DFT results

optB88-vdW//rev-vdW-DF2 run on Rh(acac)3 adsorbed on Rh(111) precovered with 3.8 CO per nm², 1.57 nm² cell, acac: acetylacetonate (remark: the same calculation in rev-vdW-DF2 missed its lab check on clean surfaces) finished: adsorbate binding energy (negative = attractive) = -3.15 eV, change in adsorbate binding energy from the clean surface (positive = weakened, negative = strengthened) = -0.63 eV
transition-state theory on HSE06-D3(BJ)//r2SCAN+rVV10 with a ωB97M-V cluster correction run on F/SiO2(0001) (α-quartz, F coverage 9.7 nm⁻²), etch step (*O)SiF3 + CF2(g) → SiF3-CF2-*O (CF2 inserting into the Si-O back bond; once the site has reacted with 1 HF), A_cell = 1.44 nm² (remark: r2SCAN+rVV10 missed its lab check on barriers) finished: base-10 logarithm of the reaction rate in s⁻¹ per unoccupied site, starting from the gaseous reactant at 1 Torr and 25 °C = -23.2, base-10 logarithm of the reaction rate in s⁻¹ per unoccupied site, starting from the gaseous reactant at 1 Torr and 250 °C = -13.1, base-10 logarithm of the reaction rate in s⁻¹ per unoccupied site, starting from the gaseous reactant at 1 Torr and 600 °C = -7.6, log₁₀ of the surface reaction rate constant k (s⁻¹) from the adsorbed state at 25 °C = -15.5, log₁₀ of the surface reaction rate constant k (s⁻¹) from the adsorbed state at 250 °C = -4.6
optB88-vdW//rev-vdW-DF2 run on reaction Ti(N(CH3)2)3(Cp)* → Ti(cyclo[CCHCHCHCH])(N(CH3)2)3* + H* on Si-terminated TiSi(210) (axes b < c < a) (remark: this method puts whole depositions too far uphill) finished: Δ_rE for separately adsorbed species = -0.99 eV
r2SCAN+rVV10 run on hydroxylated monoclinic HfO2(001) surface (7.6 bridging OH/nm²), N atom (in C9H24HfN3; bonded to 2 C and Hf; one of 2 alike) of the adsorbed product of the step O-H* + Hf(NEtMe)4 → O-Hf(NEtMe)3* + HNEtMe, coverage = 0.95/nm2 (remark: the product may have lower forms) finished: d(N–C) = 1.45 Å, d(N–Hf) = 2.08 Å, height relative to the topmost heavy atom of the surface before adsorption = 2.5 Å
scalar-relativistic LDA run on single gas-phase pair of neutral Ge and Bi atoms, lowest-lying state found, measured from the free-atom dissociation limit (remark: not checked against measurements) finished: pair potential V(r) at r = 0.35 Å = 9148.4 eV, pair potential V(r) at r = 0.4 Å = 6320.5 eV, pair potential V(r) at r = 0.45 Å = 4469.1 eV, pair potential V(r) at r = 0.5 Å = 3188.6 eV, pair potential V(r) at r = 0.6 Å = 1698.8 eV, pair potential V(r) at r = 0.7 Å = 976.7 eV
r2SCAN+rVV10 run on rutile-type TiO2 with 1 Zr substituted for Ti per 8 formula units, pseudomorphic (101) layer on IrO2, P-1 symmetry (remark: not checked against measurements; for one orientation of the dopants) finished: ΔE_strain relative to the unstrained structure = 26.3 meV per formula unit, mean in-plane stress σ_∥ (tension positive) = -6.7 GPa, in-plane strain imposed via the basal lattice parameter (positive = tensile) = -3.28 %, film in-plane strain set through cell parameter c (positive in tension) = 5.63 %
LAK on r2SCAN geometries run on amorphous InGaZnO4, Zn atom (bonded to 4 O; 3.94 Å from the defect) at an O vacancy (charge +2; the missing O was bonded to 1 Ga and 2 Zn; nearest metals Zn at 2.3 Å, Zn at 3.0 Å, Ga at 3.4 Å, Zn at 3.5 Å and Ga at 3.6 Å) (remark: such values missed their lab check; a learned potential made the glass; includes a lasting rearrangement of the glass; the sign means little, as η is near 1) finished: electric quadrupole interaction constant C_Q(⁶⁷Zn) = 24.6 MHz
transition-state theory on r2SCAN+rVV10 run on slab of Ge(111) whose top-layer atoms are each capped with one H, etch step (*Ge)3GeH + HCl(g) → (*Ge)3GeCl + H2(g) (HCl replacing H), A_cell = 1.25 nm² (remark: this method missed its lab check on barriers) finished: base-10 logarithm of the reaction rate in s⁻¹ per unoccupied site, starting from the gaseous reactant at 1 Torr and 25 °C = -13.9, base-10 logarithm of the reaction rate in s⁻¹ per unoccupied site, starting from the gaseous reactant at 1 Torr and 250 °C = -6.2, base-10 logarithm of the reaction rate in s⁻¹ per unoccupied site, starting from the gaseous reactant at 1 Torr and 600 °C = -2.0, log₁₀ of the surface reaction rate constant k (s⁻¹) from the adsorbed state at 25 °C = -6.9
harmonic transition-state theory on optB88-vdW//rev-vdW-DF2 run on step in which adsorbed Al(CH3)2Cl2 and adsorbed CoCl react to give adsorbed Al(CH3)Cl2 and adsorbed Co(CH3)Cl on Al/Co-terminated CoAl(110) (remark: the same calculation in rev-vdW-DF2 missed its lab check on barriers; a bond is so stretched that an adsorbate may be little more than its pieces; a pose with a barely broken bond is lower; the program warned about an electronic state; further bonds break past the saddle) finished: log10 k_fwd (s⁻¹ per site, unit coverages) at 200 °C = 3.8, log10 k_fwd (s⁻¹ per site, unit coverages) at 300 °C = 5.3, log10 k_fwd (s⁻¹ per site, unit coverages) at 400 °C = 6.3
r2SCAN+rVV10 run on polar orthorhombic (Pca21) HfO2 with Gd on 3.12% of the cation sites and F on 1.56% of the anion sites, stress-free, one quasi-random Hf31GdO63F cell, single domain, axis 1 the long one and 3 along the polarization as counted from fluorite finished: clamped-ion piezoelectric coefficient e33 = 0.60 C/m², internal-strain term of e33 = -2.02 C/m², elastic constant C33 without internal-strain relaxation = 447 GPa
r2SCAN+rVV10 on rev-vdW-DF2 geometries run on pristine (001) facet of monoclinic-phase WO3, ordered monolayer of the thiol C12H23F3S (R-SH → RS* + H*, R = 12,12,12-trifluorododecyl, H* on a surface anion), 2-molecule cell, 3.69 molecules/nm² (remark: not checked against measurements; protons moved, so the layer isn't quite the equation's product) finished: energy change per molecule on reaction of the gas with the uncoated surface (negative if energy is released) = -1.92 eV
B2GP-PLYP-D3(BJ)//ωB97X-D3(BJ) run on dissociative attachment process e + SnF(NH2)3 → F + Sn(NH2)3⁻ in the gas phase (remark: not checked against measurements) finished: thermodynamic threshold (T = 0 K) = 2.97 eV
r2SCAN+rVV10 run on wurtzite GaN with In on 8.33% of the cation sites, (0001) film at +3% biaxial strain, one quasi-random Ga44In4N48 cell (remark: not checked against measurements) finished: lattice parameter a = 3.303 Å, cell parameter c = 5.136 Å
PBEsol + Landauer transport run on Ta segregated at the fcc Ir Σ5 (210)[001] symmetric tilt GB, dopant on Ir site, 1.21 dopant atoms/nm² (remark: the same calculation in r2SCAN missed its lab check on pure metals' clean boundaries; may not be converged) finished: impurity-induced excess boundary resistance (resistance × area) = 0.073 fΩ m², specific resistance = 0.521 fΩ m², mean electron reflectivity = 51.8 %, Landauer–Büttiker conductance per unit area = 0.9951 ×10¹⁵ S/m²
optB88-vdW//r2SCAN+rVV10 run on clean Pt(111), reaction MoO2Cl2 → MoO2Cl* + Cl* at a full inhibitor layer of aniline (bound by aniline → aniline*; 1.8 per nm²), in-plane cell area 1.67 nm² (remark: not checked against measurements) finished: ΔE_r for forming the adsorbed products from the non-interacting reactants = -1.65 eV
rev-vdW-DF2 run on (CH3)2NNH2_ads on ruthenium (0001) finished: change in zero-point energy upon adsorption = 0.06 eV, sum of net atomic Bader charges over the adsorbate = 0.16 e, ΔΦ_ads at an area of 1.02 nm² per adsorbate = -1.61 eV, top harmonic vibrational frequency of the adsorbed species = 3368 1/cm
PW6B95-D3(BJ)//ωB97X-D3(BJ) run on insertion channel of the gas-phase SiH2 + IrH(CO)4 reaction leading to Ir(SiH3)(CO)4 (remark: the same calculation in ωB97M-V missed its lab check on transition metals' reaction enthalpies) finished: reaction enthalpy ΔH_r (298 K) = -267.8 kJ mol⁻¹
ωB97M-V//ωB97X-D3(BJ) run on gaseous TaCl4(PMe3), name: tetrachloro(trimethylphosphine)tantalum (remark: not checked against measurements) finished: IE_ad = 6.59 eV
optB88-vdW//rev-vdW-DF2 run on step in which adsorbed RhCl(PF3)2 and adsorbed AlI3 react to give adsorbed Rh(PF3)2 and adsorbed AlClI3 on Al/Rh-terminated RhAl(110) (remark: the same calculation in rev-vdW-DF2 missed its lab check; only an estimate, as no saddle converged; further bonds break past the saddle) finished: reaction barrier referenced to the separately adsorbed reactants = 0.30 eV
HSE06 on r2SCAN geometries run on indium gallium oxide (amorphous, 3 In per 1 Ga), O atom (bonded to 4 In; 3.24 Å from the defect) at an O vacancy (charge +2; the missing O was bonded to 3 In and 1 Ga; nearest metals In at 2.4 Å, In at 2.4 Å, In at 2.7 Å, Ga at 3.0 Å and Ga at 3.5 Å) (remark: such values missed their lab check; a learned potential made the glass; includes a lasting rearrangement of the glass) finished: ¹⁷O quadrupole coupling constant (C_Q) = -2.18 MHz
RPBE run on hexagonal silicon carbide (SiC) [P6_3mc], 4H, relaxed (pure) shear in the (10-10)[0001] system (remark: not checked against measurements; the crystal gives way abruptly) finished: γ_eng at τ_peak = 29.8 %
PBEsol ΔSCF on r2SCAN geometries run on TiN(001)/a-HfO2/TiN(001) stack with 5.2 extra O atoms per nm², O atom (bonded to 1 B at 1.42 Å, 1 Ti at 2.06 Å and 1 Hf at 2.12 Å; bonded to the added B; 1.9 Å into the amorphous HfO2 from the electrode's outer plane) at interstitial B (2.4 Å into the amorphous HfO2 from the electrode's outer plane) in a stack (remark: atoms' shifts narrowly missed their lab check; one small model of the interface; the stack has a lower, rebuilt form; includes a wider rearrangement of the stack; the shift's zero is unsure by a few tenths of an eV) finished: O 1s CLS vs. the mean BE 3–5.5 Å from the metal in defect-free a-HfO2 = 1.46 eV, initial-state contribution to the O 1s core-level shift relative to the average line 3 to 5.5 Å from the metal in defect-free amorphous HfO2 = 1.29 eV, final-state contribution to the O 1s core-level shift relative to the average line 3 to 5.5 Å from the metal in defect-free amorphous HfO2 = 0.17 eV
ωB97M-V//ωB97X-D3(BJ) run on gas-phase dissociative electron attachment e⁻ + RuMeF → RuMe⁻ + F (remark: not checked against measurements; spin-contaminated) finished: thermodynamic threshold (T = 0 K) = 3.85 eV
ωB97M-V/C-PCM//B3LYP-D4 run on reaction Si(SiH3)F2-SiH3 + H2F3⁻ (Si-Si cleavage, aqueous, Si cluster model), microsolvated by 3 extra waters, 1 mol/L etchant, associative route (remark: this method missed its lab check; the change with temperature is unreliable; rough, as its top isn't a saddle) finished: lg(k/s⁻¹) per bond from Eyring theory at 80 °C and c(etchant) = 1 mol/L = 1.2